Simulation summary

We ran DFT (r2SCAN) on the NaPbBi2(0 1 0) surface (space group Cmm2, orthorhombic) (remark: perhaps lowered by a distortion) and found that its surface energy is 0.31 J/m2.
We ran the study of doping limits (r²SCAN+rVV10, against HSE06's band edges) on MgHgTe2 (space group R3m) and found that its n-type doping limit below the conduction-band bottom is -0.29 eV, its p-type doping limit above the valence-band top is 0.04 eV and its lower doping limit is -0.29 eV.